{"formula": "tetragonal GaGe2Sb", "sg": "I-42d, no. 122", "xc": "r2SCAN+rVV10", "ΔE_f [eV/atom]": 0.01}
{"formula": "orthorhombic NbSn2Te6", "sg": "Pcc2, no. 27", "xc": "r2SCAN+rVV10", "ΔE_f [eV/atom]": -0.31}
{"formula": "monoclinic CCl7Tc", "sg": "Cc, no. 9", "xc": "r2SCAN+rVV10", "ΔE_f [eV/atom]": -0.67}
{"formula": "triclinic AgCuF6S", "sg": "P1, no. 1", "xc": "r2SCAN+rVV10", "ΔE_f [eV/atom]": -1.62}
{"formula": "K3Ni3GeTa3O17", "sg": "P3m1", "xc": "r²SCAN", "ΔE_f [eV/atom]": -2.07}
{"formula": "orthorhombic MnNiSc6", "sg": "Pnma, no. 62", "xc": "r²SCAN", "ΔE_f [eV/atom]": -0.10}
{"formula": "tetragonal KMnTe2", "sg": "I-4m2, no. 119", "xc": "r2SCANh", "ΔE_f [eV/atom]": -0.78}
{"formula": "monoclinic Ga3O6Sc", "sg": "Cm, no. 8", "xc": "r²SCAN", "ΔE_f [eV/atom]": -2.51}